Calculated properties

Crystal, Space group, Case, Functional, Electronic DOS in a window of about ±0.4 eV centered on the Fermi energy [states/eV per atom]
tetragonal Ga9Mg2Zn, "P4/mmm, #123", "neutral hydrogen interstitial (H_i), calculated in a cell of 24 atoms", DFT-PBEsol, 0.337
rhombohedral CPdTa2, "R-3m, #166", "neutral tantalum vacancy (V_Ta), calculated in a cell of 28 atoms", rev-vdW-DF2, 0.528